{"formula": "tetragonal Ta₅Cu₄Ge₄", "sg": "I4/m", "case": "(101) surface, 10.3-Å-thick slab", "xc": "HSE12s", "density of electronic states g(E) within roughly 0.2 eV on either side of the Fermi level [states/eV per atom]": 0.343}
{"formula": "hexagonal Hf₃N", "sg": "P6₃22", "case": "(11-20) surface, 13.8-Å-thick slab", "xc": "GGA-PBEsol", "density of electronic states g(E) within roughly 0.2 eV on either side of the Fermi level [states/eV per atom]": 0.855}
{"formula": "Sc₃NiAl₃Si₂", "case": "(10-10) slab, approximately 11 Å thick, indexed in the unit cell of the ordered structure", "xc": "HSE", "density of electronic states g(E) within roughly 0.2 eV on either side of the Fermi level [states/eV per atom]": 0.215}
{"formula": "tetragonal VWGeSi₃", "sg": "P4mm", "xc": "rMS-RPBEl", "density of electronic states g(E) within roughly 0.2 eV on either side of the Fermi level [states/eV per atom]": 0.322}
{"formula": "fcc Pt", "xc": "HSE", "density of electronic states g(E) within roughly 0.2 eV on either side of the Fermi level [states/eV per atom]": 1.425, "average band velocity magnitude at EF [10⁵ m/s]": 5.042}
{"formula": "tetragonal Ca₂ScPd₃", "sg": "P4/mmm", "xc": "r2SCAN+SOC", "density of electronic states g(E) within roughly 0.2 eV on either side of the Fermi level [states/eV per atom]": 0.542}
{"formula": "YGe", "sg": "I41/amd", "case": "(001) surface, 21.3 Å film", "xc": "GGA-PBEsol", "density of electronic states g(E) within roughly 0.2 eV on either side of the Fermi level [states/eV per atom]": 0.668}
{"formula": "rhombohedral PdNiCu₂", "sg": "R-3m", "case": "(10-10) surface, 6.0-Å-thick slab", "xc": "GGA-PBEsol", "density of electronic states g(E) within roughly 0.2 eV on either side of the Fermi level [states/eV per atom]": 1.000, "maximum site-projected spin moment [μB]": 0.630}
{"formula": "Hf2ZrTaS8", "sg": "C2/m", "case": "sheet, 1 layer", "xc": "r2SCAN+D3(BJ)", "density of electronic states g(E) within roughly 0.2 eV on either side of the Fermi level [states/eV per atom]": 0.397}
{"formula": "rhombohedral Hf₆AlN", "sg": "R-3", "case": "(11-20) surface, 4.1-Å-thick slab", "xc": "GGA-PBEsol", "density of electronic states g(E) within roughly 0.2 eV on either side of the Fermi level [states/eV per atom]": 1.033}
{"formula": "SnGe2", "sg": "Imma", "case": "(001) surface, 12.0 Å film, hydrogen-capped", "xc": "GGA-PBEsol", "density of electronic states g(E) within roughly 0.2 eV on either side of the Fermi level [states/eV per atom]": 0.038}
{"formula": "Zr₃Sn", "case": "(001) slab, thickness ≈ 10 Å", "xc": "HSE", "density of electronic states g(E) within roughly 0.2 eV on either side of the Fermi level [states/eV per atom]": 0.850}
{"formula": "alpha-Sr₂VO₄", "case": "(001) surface, 12.6-Å-thick slab", "xc": "r²SCAN", "density of electronic states g(E) within roughly 0.2 eV on either side of the Fermi level [states/eV per atom]": 0.337, "spin polarization near the Fermi level [%]": 97.93, "maximum site-projected spin moment [μB]": 0.985}
{"formula": "orthorhombic WRuCu₂Al₆", "sg": "Amm2", "case": "(010) surface, 8.5-Å-thick slab", "xc": "LDA", "density of electronic states g(E) within roughly 0.2 eV on either side of the Fermi level [states/eV per atom]": 0.481}
{"formula": "monoclinic Sr₄Sn₂Bi₅", "sg": "P2/m", "case": "(001) surface, 9.9-Å-thick slab", "xc": "MS0", "density of electronic states g(E) within roughly 0.2 eV on either side of the Fermi level [states/eV per atom]": 0.604}
{"formula": "tetragonal ScRh₂Si₂", "sg": "I4/mmm", "case": "(100) surface, 7.9-Å-thick slab", "xc": "r2SCAN+rVV10", "density of electronic states g(E) within roughly 0.2 eV on either side of the Fermi level [states/eV per atom]": 0.483}
{"formula": "orthorhombic CaMgNi₂In₄", "sg": "Amm2", "case": "(010) surface, 8.4-Å-thick slab", "xc": "r²SCAN", "density of electronic states g(E) within roughly 0.2 eV on either side of the Fermi level [states/eV per atom]": 0.549}
{"formula": "Ba4Zn2In", "sg": "R-3m", "case": "(11-20) surface, 8.6 Å film", "xc": "r2SCAN+SOC", "density of electronic states g(E) within roughly 0.2 eV on either side of the Fermi level [states/eV per atom]": 0.861}
{"formula": "rhombohedral ZrTi₃Te₈", "sg": "R-3m", "case": "nanosheet, 3-layer slab", "xc": "mTASK", "remark": "doubtful", "density of electronic states g(E) within roughly 0.2 eV on either side of the Fermi level [states/eV per atom]": 0.201}
{"formula": "orthorhombic Y₂Ni₂Sn", "sg": "Immm", "case": "(010) surface, 8.3-Å-thick slab", "xc": "v2-sregTM", "density of electronic states g(E) within roughly 0.2 eV on either side of the Fermi level [states/eV per atom]": 0.846}
{"formula": "cubic LaYAgZn", "sg": "F-43m", "case": "(110) surface, 10.3-Å-thick slab", "xc": "HSEsol", "density of electronic states g(E) within roughly 0.2 eV on either side of the Fermi level [states/eV per atom]": 0.659}
{"formula": "orthorhombic Co₂NiAgAl₄", "sg": "Cmmm", "case": "(100) surface, 6.0-Å-thick slab", "xc": "HSE", "density of electronic states g(E) within roughly 0.2 eV on either side of the Fermi level [states/eV per atom]": 0.330}
{"formula": "AgCuGa4", "sg": "P4/mmm", "case": "(101) surface, 6.8 Å film", "xc": "EV93", "density of electronic states g(E) within roughly 0.2 eV on either side of the Fermi level [states/eV per atom]": 0.444}
{"formula": "orthorhombic V₂Ru₂Ga", "sg": "Cmcm", "xc": "HSE", "density of electronic states g(E) within roughly 0.2 eV on either side of the Fermi level [states/eV per atom]": 0.301}
{"formula": "orthorhombic YbAuIn₂", "sg": "Cmcm", "case": "(001) surface, 11.3-Å-thick slab", "xc": "HSE", "remark": "doubtful", "density of electronic states g(E) within roughly 0.2 eV on either side of the Fermi level [states/eV per atom]": 0.506}
{"formula": "trigonal TiNbCAs", "sg": "P-3m1", "xc": "r2SCAN+D3(BJ)-ATM", "density of electronic states g(E) within roughly 0.2 eV on either side of the Fermi level [states/eV per atom]": 0.242}
{"formula": "hexagonal ScIrSn", "sg": "P-62m", "case": "(10-10) surface, 6.5-Å-thick slab", "xc": "r²SCAN", "density of electronic states g(E) within roughly 0.2 eV on either side of the Fermi level [states/eV per atom]": 0.655}
{"formula": "hexagonal Ta₂PdAl₃", "sg": "P6₃/mmc", "case": "(10-10) surface, 13.4-Å-thick slab", "xc": "MS-PBEl", "density of electronic states g(E) within roughly 0.2 eV on either side of the Fermi level [states/eV per atom]": 0.570}
{"formula": "monoclinic HfSnSSe₃", "sg": "Pm", "xc": "r2SCAN+D3(BJ)", "density of electronic states g(E) within roughly 0.2 eV on either side of the Fermi level [states/eV per atom]": 0.136}
{"formula": "hexagonal MoAs", "sg": "P-6m2", "case": "(11-20) surface, 6.6-Å-thick slab", "xc": "GGA-PBEsol", "density of electronic states g(E) within roughly 0.2 eV on either side of the Fermi level [states/eV per atom]": 0.823}
{"formula": "tetragonal Y₂Sb", "sg": "P4/nmm", "case": "(100) surface, 6.6-Å-thick slab", "xc": "r2SCAN+SOC", "density of electronic states g(E) within roughly 0.2 eV on either side of the Fermi level [states/eV per atom]": 1.089}
{"formula": "orthorhombic Ti₂Co₃Al", "sg": "Cmmm", "xc": "r²SCAN", "density of electronic states g(E) within roughly 0.2 eV on either side of the Fermi level [states/eV per atom]": 0.327, "spin polarization near the Fermi level [%]": 93.11, "maximum site-projected spin moment [μB]": 1.161}